Calculated properties

[PBE0] K2CuSb (space group Cmcm), +1% biaxial strain in the (001) plane: calculated lowest direct band-gap energy E_dir = 2.644 eV
[LDA (VWN)] Nb₂W₂Mo (space group I4/mmm, #139), (001)-plane biaxial strain: +4.5%: D(E) averaged from about 0.2 eV below to about 0.2 eV above EF = 0.596 states/eV per atom
[MACE-MPA-0 (machine-learned potential)] Rh₂CoPtAl₄ (space group P4/mmm, #123) (remark: without LO-TO splitting): maximum zone-center phonon frequency (no LO-TO splitting) = 351 cm⁻¹
[r2SCAN] Mg₃ZnCd₂S₃Se₃ (space group Cm, #8), -3% uniaxial deformation along [010]: V/N = 24.4 Å³ per atom
[PBE] Si5C4Ge (space group I-4), +0.5% biaxial strain in the (001) plane (remark: without LO-TO splitting): maximum zone-center phonon frequency (no LO-TO splitting) = 742 cm⁻¹
[r2SCAN] Ta2MoGeSi5 (space group Cm): D(E) averaged from about 0.2 eV below to about 0.2 eV above EF = 0.221 states/eV per atom
[MACE-MPA-0 (machine-learned potential)] CuZrN₂ (space group R3̄m, #166): second-order elastic constant C11 = 285.5 GPa, second-order elastic constant C12 = 198.5 GPa, second-order elastic constant C13 = 97.35 GPa, second-order elastic constant C33 = 214.1 GPa, second-order elastic constant C44 = -46.75 GPa
[r2SCAN] Hf₄VC₅ (space group R3̄m, #166): E_form = -0.97 eV/atom
[SevenNet-l3i5 (machine-learned potential)] Cu₂AuIn (space group F4̄3m, #216), P = 8 GPa (remark: without LO-TO splitting): maximum zone-center phonon frequency (no LO-TO splitting) = 160 cm⁻¹
[PBE+D3(BJ)] AlBNP (space group P6̄m2, #187): cell length a = 3.159 Å, cell length c = 6.924 Å, density ρ = 2.297 g cm⁻³, mean nearest-neighbor separation = 1.824 Å, shortest Al–X distance (X in the first shell) = 1.824 Å, maximum first-shell Al–neighbour separation r_max = 1.824 Å
[PBE] Fe₂PtPdNi₂ (space group P2/m, #10), shear strain of +0.75% between the [001] and [010] directions: magnetic moment = 1.28 Bohr magnetons per atom
[AM05] ZrTiSe4 (space group Pmmn) (remark: doubtful: it includes the strain energy of another functional's geometry): E_form = -1.07 eV/atom
[LDA (VWN)] ordered In₀.₅Ga₀.₅Se, 2D sheet: calculated lowest direct band-gap energy E_dir = 1.587 eV
[SevenNet-0 (machine-learned potential)] Pr₂CN₂O₂ (space group P3̄m1, #164), +1.5% [112̄0] uniaxial strain, lateral dimensions fixed: ΔE vs. the undeformed cell = 1.690 meV atom⁻¹, uniaxial stress (+ tensile, − compressive) = 2.184 GPa
[rSCAN] titanium aluminum carbide 312 (space group P6₃/mmc, #194) (remark: doubtful: it includes the strain energy of another functional's geometry): E_form = -0.94 eV/atom
[PBE] LaGaSc2O6 (space group R3), -3.6% biaxial strain in the (10-10) plane, other dimensions held (remark: doubtful): ΔE vs. the undeformed cell = 35.76 meV atom⁻¹
[LDA] In5GaN6 (space group Cm), +1.6% uniaxial strain along [001], other dimensions held: ΔE vs. the undeformed cell = 2.155 meV atom⁻¹, uniaxial stress (+ tensile, − compressive) = 3.597 GPa
[PBE] WCrO6, sheet, +1% biaxial strain in its plane: ΔE vs. the undeformed cell = 0.635 meV atom⁻¹, average in-plane stress σ2D (+ tensile, − compressive) = 0.945 N/m
[r2SCAN] GaAlSe3 (space group C2/m): density ρ = 4.954 g cm⁻³, mean nearest-neighbor separation = 2.433 Å, cell length a = 16.30 Å, b-axis length = 3.814 Å, cell length c = 7.377 Å, lattice angle β of the conventional cell = 102.7 degrees
[PBEsol] TiVO₄ (space group I4̄m2, #119), (110)-plane biaxial strain: +1.2%: V/N = 11.1 Å³ per atom
[PW91] L10 FeNi, (001)-plane biaxial strain: +2%: D(E) averaged from about 0.2 eV below to about 0.2 eV above EF = 0.639 states/eV per atom, average vF = 4.567 10⁵ m/s, spin polarization near EF = -45.58 %, largest single-site spin moment (m_max) = 2.636 Bohr magnetons [lab value: unstrained Fe0.5Ni0.5 (alloy, Fm-3m): ordered moment 2.6 μB (for Fe, neutron diffraction and magnetometry)]
[PBE] ordered GeS₀.₅Se₀.₅, 2D sheet: calculated bandgap energy = 1.33 eV
[PET-OMat-S (machine-learned potential)] Zr₃W₂Si₃ (space group P6₃/mcm, #193): second-order elastic constant C44 = 65.78 GPa
[EAM (force field)] L12 FePd₃: V/N = 14.0 Å³ per atom
[LDA] Cu₂InGaO₄ (space group P3̄m1, #164), (101̄0)-plane biaxial strain: +2.4% (remark: doubtful: it includes the strain energy of another functional's geometry): ΔE vs. the undeformed cell = 37.88 meV atom⁻¹
[r2SCAN] cubic lanthanum aluminate (space group Pm3̄m, #221), (111)-plane biaxial strain: +2% (remark: doubtful): hole conductivity effective mass (directional harmonic mean) = 0.936 m_0
[vdW-DF2] MoSeTe (space group P6̄m2, #187): E_form = -0.29 eV/atom
[r2SCAN] Al₂BN₃, 2D sheet: valence band maximum below the vacuum level = 5.54 eV
[LDA] PtSSe, 2D sheet: D(E) averaged from about 0.2 eV below to about 0.2 eV above EF = 0.806 states/eV per atom
[PBE+D3(BJ)] ordered Zr₀.₅Ti₀.₅S₂ (space group P3̄m1, #164): V/N = 19.9 Å³ per atom
[PBE] KSbS₂ (space group R3̄m, #166): V/N = 26.6 Å³ per atom
[PBE] cobalt aluminide (space group Pmm2, #25), -0.75% uniaxial deformation along [001]: calculated bandgap energy = 0.00 eV [lab value: unstrained CoAl (Pm-3m): band gap 0 eV (metallic, no gap)]